DFT results

When a surface Ge atom (bonded to H and 2 Ge, and to F of the adsorbate; 1.6 Å below the adsorbate-free surface's top heavy atom) beside reacted ClF3 (split into ClF (with no bond to the surface) and 2 × F (on Ge)) on OH- and H-passivated Ge(100)-2×1 (one of each per dimer, OH lining one side of the row and H the other) (adsorbed at a surface density of 0.78 × 10¹⁴ per cm²) is calculated with PBEsol ΔSCF on r2SCAN+rVV10 geometries (remark: a 3p hole stands in for the 3d one; other products may be lower), the Ge 3d5/2 BE (vs. E_vac of the adsorbate-free surface, one-point calibration to experiment) is 34.50 eV and the Ge 3d5/2 BE shift from the substrate signal is 0.63 eV.